Calculated properties

| Compound | Space group | Theory | Calculated least direct gap [eV] |
|---|---|---|---|
| tetragonal Ca$_2$Cu$_3$O$_4$Cl$_2$ | I4/mmm, no. 139 | r2SCAN | 1.35 |